DFT results

spinel Cr₂CdSe₄, neutral V_Cr defect, pure-element reservoirs, 28-atom supercell by revTPSS (remark: doubtful: it includes the strain energy of another functional's geometry) => defect formation energy 3.31 eV
Mg2GeSiN4 (space group Pc), O substituting for N (site 1 of 4), 1 in 16 by LDA => lattice constant a 5.046 Å, lattice constant b 5.434 Å, lattice constant c 8.228 Å, mean distance from the doped site to its 4 nearest neighbours 2.025 Å, change in volume per atom 1.166 %
hexagonal SiPb (space group P6₃mc, #186), (101̄0) surface plane, d_slab = 7.7 Å by PBE => mean distance to the nearest neighbour 2.696 Å, distance between the film's outermost nuclei 5.783 Å, shortest distance between two atoms 2.666 Å
hexagonal HgS (space group P6₃mc, #186), (101̄0) surface plane, d_slab = 7.2 Å by revTPSS => calculated band gap 0.54 eV; vs measured: bulk HgS (P3121): band gap = 2.1 eV (red form)
monoclinic BaPCl (space group Cc, #9), with -3% equibiaxial strain parallel to (001) in the ordered crystal's frame by HSE06@PBE => calculated widest gap near the Fermi level 1.432 eV, calculated gap between filled and empty levels 1.432 eV
triclinic Mg₂SiGeO₆ (space group P1, #1) by SevenNet-l3i5 (machine-learned potential) => volume 10.4 Å³/atom
CuAl6 (space group C2/m), neutral B interstitial, 35-atom cell, Al-rich by PBEsol => defect formation energy 1.12 eV
Si4Ge3C (space group Cm) by PBEsol => mean distance from Ge to its 4 nearest neighbours 2.359 Å, mean distance from C to its 4 nearest neighbours 2.044 Å
monoclinic ordered SnS₁.₇₅Se₀.₂₅ (space group Pm, #6) by optB88-vdW (remark: doubtful: it includes the strain energy of another functional's geometry) => energy of formation -0.53 eV/atom
monoclinic SnCu₂S₃, (010) surface plane, d_slab = 17.2 Å by PET-OMAD-S (machine-learned potential) => surface energy 0.44 J/m2
Sc3Cu2AuSi3 (space group Amm2) by r²SCAN (remark: doubtful: it includes the strain energy of another functional's geometry) => energy of mixing from ScCuSi and ScAuSi in the P31m structure -6.163 meV/atom
tetragonal CuPN₂ (space group I4̄2d, #122) by PET-OMAD-S (machine-learned potential) => volume 9.4 Å³/atom